{"formula": "In₂NbO₅", "sg": "Pc, No. 7", "xc": "DFT (r2SCAN)", "total magnetic moment per atom [μB per atom]": 0.0}
{"formula": "Co4Sn", "sg": "I4/m", "xc": "DFT (r2SCAN)", "total magnetic moment per atom [μB per atom]": 1.3}
{"formula": "Ca₃MoO₅", "sg": "Cc, No. 9", "xc": "hybrid DFT (HSE06)", "remark": "the magnetic order is undecided", "maximum local magnetic moment [μB]": 1.08, "magnetisation μ_0M [T]": 0.20, "energy change from FM to the most stable non-FM ordering [meV per magnetic atom]": 0.0}
{"formula": "Zn₂InAsN₄", "sg": "Pc, No. 7", "xc": "DFT (r2SCAN)", "average volume per atom [Å³/atom]": 12}